compound  space group  system  functional  remark  result  measured
Sc2SSe2  Immm  at 3 gigapascals  PBEsol on HSE06 bands + spin-orbit coupling  -  isotropic average of the electron mobility at T = 300 K 122.9 cm2/V·s; μ_h (300 K, directional average) 173.3 cm2/V·s  -
GaBNP  Pmc2_1  -1.2% strain applied along the [100] axis  PBEsol on HSE06 bands + spin-orbit coupling  -  isotropic average of the electron mobility at T = 300 K 374.8 cm2/V·s; μ_n (∥ stress, 300 K) 262.7 cm2/V·s; electron mobility μ_e at 300 K averaged over directions normal to the stress axis 430.8 cm2/V·s; μ_h (300 K, directional average) 190.8 cm2/V·s; 300 K mobility of holes in the loading direction 442.4 cm2/V·s; average μ_h normal to the stress axis at 300 K 65.00 cm2/V·s  -
GaAl2N3  Imm2  -  PBEsol on HSE06 bands + spin-orbit coupling  -  isotropic average of the electron mobility at T = 300 K 511.1 cm2/V·s; μ_n (∥ stress, 300 K) 589.4 cm2/V·s; electron mobility μ_e at 300 K averaged over directions normal to the stress axis 472.0 cm2/V·s; μ_h (300 K, directional average) 43.47 cm2/V·s; 300 K mobility of holes in the loading direction 31.00 cm2/V·s; average μ_h normal to the stress axis at 300 K 49.71 cm2/V·s  -
Zn2MgO3  P-3m1  -  PBEsol on HSE06 bands + spin-orbit coupling  -  isotropic average of the electron mobility at T = 300 K 266.8 cm2/V·s; 300 K electron mobility parallel to the basal plane 259.1 cm2/V·s; electron mobility (∥ c, 300 K) 282.4 cm2/V·s  -
LiMgSb  P6_3mc  -  PBEsol on HSE06 bands + spin-orbit coupling  -  isotropic average of the electron mobility at T = 300 K 115.6 cm2/V·s; 300 K electron mobility parallel to the basal plane 103.0 cm2/V·s; electron mobility (∥ c, 300 K) 140.9 cm2/V·s; μ_h (300 K, directional average) 135.0 cm2/V·s; mobility of holes parallel to the basal plane at T = 300 K 71.94 cm2/V·s; μ_h along c at 300 K 261.0 cm2/V·s  -
GeSiC2  R3m  at 20 GPa  PBEsol on HSE06 bands + spin-orbit coupling  doubtful  isotropic average of the electron mobility at T = 300 K 1079 cm2/V·s; 300 K electron mobility parallel to the basal plane 963.5 cm2/V·s; electron mobility (∥ c, 300 K) 1310 cm2/V·s; μ_h (300 K, directional average) 350.8 cm2/V·s; mobility of holes parallel to the basal plane at T = 300 K 499.2 cm2/V·s; μ_h along c at 300 K 53.88 cm2/V·s  -
LiYPdSi  F-43m  -  PBEsol on HSE06 bands + spin-orbit coupling  -  isotropic average of the electron mobility at T = 300 K 87.73 cm2/V·s; μ_h (300 K, directional average) 278.2 cm2/V·s  -
ordered Ga0.25Al0.75N  R-3m  -3% equibiaxial strain in (0001)  PBEsol on HSE06 bands + spin-orbit coupling  -  isotropic average of the electron mobility at T = 300 K 466.0 cm2/V·s; average in-plane electron mobility at 300 K (strain plane) 430.1 cm2/V·s; 300 K electron mobility, perpendicular to the plane of strain 537.8 cm2/V·s  Ga0.25Al0.75N (alloy, P63mc): electron mobility 26 cm²/(V s) (film, 5.6e+18 carriers per cm³, n-type, Si-doped)
1T-hafnium disulfide  -  -  PBEsol on HSE06 bands + spin-orbit coupling  -  isotropic average of the electron mobility at T = 300 K 29.09 cm2/V·s; 300 K electron mobility parallel to the basal plane 37.49 cm2/V·s; electron mobility (∥ c, 300 K) 12.30 cm2/V·s; average in-plane electron mobility at 300 K (strain plane) 37.49 cm2/V·s; 300 K electron mobility, perpendicular to the plane of strain 12.30 cm2/V·s; μ_h (300 K, directional average) 22.04 cm2/V·s  -
chalcopyrite Ga0.5Al0.5P  -  -  PBEsol on HSE06 bands + spin-orbit coupling  -  isotropic average of the electron mobility at T = 300 K 345.0 cm2/V·s; 300 K electron mobility parallel to the basal plane 361.9 cm2/V·s; electron mobility (∥ c, 300 K) 311.1 cm2/V·s; μ_h (300 K, directional average) 151.7 cm2/V·s; mobility of holes parallel to the basal plane at T = 300 K 151.4 cm2/V·s; μ_h along c at 300 K 152.2 cm2/V·s  -
ordered Ga0.75Al0.25P  P-4m2  +1.5% equibiaxial strain in (001)  PBEsol on HSE06 bands + spin-orbit coupling  doubtful  isotropic average of the electron mobility at T = 300 K 375.9 cm2/V·s; average in-plane electron mobility at 300 K (strain plane) 536.2 cm2/V·s; 300 K electron mobility, perpendicular to the plane of strain 55.37 cm2/V·s  -
rock-salt MgSe  Fm-3m  +3% biaxial strain in the (110) plane  PBEsol on HSE06 bands + spin-orbit coupling  -  isotropic average of the electron mobility at T = 300 K 116.3 cm2/V·s; average in-plane electron mobility at 300 K (strain plane) 117.4 cm2/V·s; 300 K electron mobility, perpendicular to the plane of strain 114.1 cm2/V·s; μ_h (300 K, directional average) 33.27 cm2/V·s; mean in-plane hole mobility at 300 K (plane of strain) 17.57 cm2/V·s; 300 K hole mobility in the direction normal to the strained plane 64.66 cm2/V·s  -
GaBNAs  P-6m2  at 0.5 gigapascals  PBEsol on HSE06 bands + spin-orbit coupling  -  isotropic average of the electron mobility at T = 300 K 1650 cm2/V·s; 300 K electron mobility parallel to the basal plane 2347 cm2/V·s; electron mobility (∥ c, 300 K) 257.2 cm2/V·s; μ_h (300 K, directional average) 705.8 cm2/V·s; mobility of holes parallel to the basal plane at T = 300 K 1007 cm2/V·s; μ_h along c at 300 K 103.8 cm2/V·s  -
zinc-blende ZnS  F-43m  +2% biaxial strain in the (110) plane  PBEsol on HSE06 bands + spin-orbit coupling  -  isotropic average of the electron mobility at T = 300 K 401.5 cm2/V·s; average in-plane electron mobility at 300 K (strain plane) 409.5 cm2/V·s; 300 K electron mobility, perpendicular to the plane of strain 385.6 cm2/V·s; μ_h (300 K, directional average) 61.43 cm2/V·s; mean in-plane hole mobility at 300 K (plane of strain) 31.30 cm2/V·s; 300 K hole mobility in the direction normal to the strained plane 121.7 cm2/V·s  unstrained ZnS (cubic, F-43m): hole mobility 0.001 m²/(V s) (298 K); unstrained ZnS (sphalerite, F-43m): electron mobility 180 cm²/(V s) (298 K)
full-Heusler Ba2AuSb  -  -  PBEsol on HSE06 bands + spin-orbit coupling  -  isotropic average of the electron mobility at T = 300 K 335.6 cm2/V·s; μ_h (300 K, directional average) 132.7 cm2/V·s  -
GaAlBAs3  P3m1  -3% equibiaxial strain in (0001)  PBEsol on HSE06 bands + spin-orbit coupling  -  isotropic average of the electron mobility at T = 300 K 298.1 cm2/V·s; average in-plane electron mobility at 300 K (strain plane) 221.3 cm2/V·s; 300 K electron mobility, perpendicular to the plane of strain 451.8 cm2/V·s; μ_h (300 K, directional average) 1002 cm2/V·s; mean in-plane hole mobility at 300 K (plane of strain) 1350 cm2/V·s; 300 K hole mobility in the direction normal to the strained plane 307.0 cm2/V·s  -